Computed values

formula  symmetry  system  theory  result  expt.
monoclinic Ba2O4Ti  -  -  r²SCAN  crystal density 5.16 g/cm3; E_compound − E_competing phases -21 meV atom⁻¹; cohesive energy 6.16 eV/atom  density 5.3 g/cm³ (pycnometric)
wilkmanite (Ni3Se4)  C2/m  (001) surface  r²SCAN+rVV10  γ_surf 0.54 J/m²  -
SiS2  I213  -  an optimally tuned hybrid (PBE-based)  computed direct–fundamental bandgap difference (optimally tuned hybrid functional) 0.00 eV; tuned short-range exact-exchange mixing parameter 33.6 %; spread Ω of the Wannier function used in the optimal tuning 1.95 Å²  -
tetragonal As2GeZn  P-42c  -  r²SCAN+rVV10  crystal density 5.37 g/cm3; E_compound − E_competing phases 14 meV atom⁻¹; cohesive energy 3.17 eV/atom; density of states at the Fermi energy 0.01 per eV per atom  As2GeZn (chalcopyrite, I-42d): density 5.32 g/cm³
rhombohedral SeTeW  R3m  -  r²SCAN+rVV10  total magnetic moment per atom 0.00 μB/atom  -
monoclinic Gd2O7Si2  P2_1/c  -  r²SCAN  computed energy band gap 4.52 eV  -
rhombohedral BaBi7O21Rb6  R-3  -  r²SCAN  shear modulus 84 GPa; modulus of elasticity in tension 201 GPa  -
monoclinic ordered CdIn3SnAs0.5P4.5  P2  -  r²SCAN+rVV10  formation energy per atom -0.27 eV/atom  -
hexagonal CuSnTi  P6_3mc  -  r²SCAN+rVV10  crystal density 7.25 g/cm3; cohesive energy 4.39 eV/atom; density of states at the Fermi energy 0.396 per eV per atom  -
hexagonal NaS2Ti  P6_3/mmc  -  r²SCAN  shear modulus 37 GPa; modulus of elasticity in tension 93 GPa  -
tetragonal NaO2Zn2  I4/mmm  -  r²SCAN, from the optical spectrum  free-carrier plasma energy 3.77 eV  -
trigonal GePbSe3Sn  P3m1  -  r²SCAN+rVV10  atomic volume 26.0 Å3/atom  -
monoclinic Be2K2O9Si3  P2_1/c  -  r²SCAN  total magnetic moment per atom 0.00 μB/atom  -
tetragonal Ge2HfN4  P4_122  -  HSE  atomic volume 11.0 Å3/atom  -
MgAgP  F-43m  temperature: 300  HSE  κL,c (300 K, BTE, HSE06) 3.10 W/mK  -
Al2SiTe  I-42d  temperature: 300, mass of: Si, mass: 72.6  Boltzmann equation in r²SCAN+rVV10, with Si's mass set to 72.6  average lattice thermal conductivity at 300 K (BTE, r2SCAN) with the atomic mass of one element changed 23.31 W/mK; lattice thermal conductivity along the most conductive direction at 300 K (BTE, r2SCAN, atomic mass of one element changed) 24.05 W/mK; minimum over directions of the lattice thermal conductivity κl at 300 K from r2SCAN Boltzmann transport with mass substitution on one element 21.81 W/mK; r2SCAN-BTE phonon thermal conductivity anisotropy factor (highest/lowest direction) at 300 K after changing the atomic mass of one element 1.10; direction-averaged κL at 300 K without isotope scattering (r2SCAN phonon BTE, modified atomic mass for one element) 24.17 W/mK; mean relative phonon linewidth at 300 K (BTE, r2SCAN, one element's mass changed) 0.74 %  -